{"formula": "HfZr3S8", "sg": "P2/m", "case": "sheet, 1 layer", "xc": "HSE03", "ionization energy [eV]": 6.98}